Computed values

Q: What does PBEsol ΔSCF on r2SCAN+rVV10 geometries give for a C atom (in CH3Al; bonded to 3 H and Al) of the adsorbed product of the step O-H* + O-AlMe2* → (O)2AlMe* + CH4 (earlier: AlMe3 monomer binds at O-H and loses Me as CH4) on a-SiO2 (4.1 OH/nm²) (coverage 0.69 per nm²) (remark: its lab check passed, but had no case like this; one small patch, and a learned potential made the glass; the surface is metastable, as it has a lower form; the product may have lower forms)?
A: The core-level C 1s binding energy (from the vacuum level of the adsorbate-free surface, calibrated to one measured line) is 290.22 eV.